Computed values

When orthorhombic Ca2Pt2Si in Fdd2 is calculated with r2SCAN meta-GGA, the volume is 21 Å³ per atom.
We ran DFT (PBEsol) on CaAuZn2P2 in P63/mmc and found that its density is 6.34 g/cm³ and its states at Fermi level is 0.13 per eV per atom.
We ran r2SCAN meta-GGA on cubic Ag3AuS2 in I4132 and found that its electronic permittivity is 10.50, its lowest optical vibration at Γ is 32 cm⁻¹ and its highest vibration at Γ, with the longitudinal shift is 308 cm⁻¹.
We ran r²SCAN+rVV10 on monoclinic Lu4Nb3VO16 in C2 and found that its theoretical band gap is 3.1 eV.